Simulation summary

At the r²SCAN level, In2GaAlP4 in R3m shows a mean atomic volume of 23 Å^3/atom.
According to GFN1-xTB (tight binding), Ga2In4P5As in P3m1, no. 156 has a min. optical phonon freq. at Γ (imag. as negative) of 27.68 1/cm.
At the MACE-MPA-0 (machine-learned potential) level, LiGaGeO4 in I-4, no. 82 shows a shear modulus (VRH average) of 33.85 GPa, a Hill-averaged Young's modulus of 84.23 GPa, an elastic constant C11 of 77.32 GPa, an elastic constant C12 of 29.57 GPa, an elastic constant C13 of 49.18 GPa and an elastic constant C33 of 99.34 GPa.
At the SevenNet-l3i5 (machine-learned potential) level, HfCr2N in Cmmm, no. 65 (remark: doubtful: the cell is unstable against strain in DFT) shows a B_0 of 188 GPa.
According to r2SCAN+rVV10, ordered Cd0.2Mg0.8Se0.2Te0.8 in Imm2, no. 44 has a mean atomic volume of 32 Å^3/atom.
At the HSE06 level, Cd2SnS2Te in I4/mmm, no. 139 shows a theoretical band-gap energy of 0.0 eV.
At the PBEsol level, CsRbIrCl4Br2 in I-4m2 (remark: without LO-TO splitting) shows a highest Γ-point phonon frequency of 325 1/cm.
At the PET-OMat-S (machine-learned potential) level, Li2CdGeTe4 in I-42m, no. 121 shows a shear modulus (VRH average) of 11.81 GPa, a Hill-averaged Young's modulus of 30.80 GPa, an elastic constant C11 of 38.20 GPa, an elastic constant C12 of 25.12 GPa, an elastic constant C13 of 19.35 GPa and an elastic constant C33 of 33.36 GPa.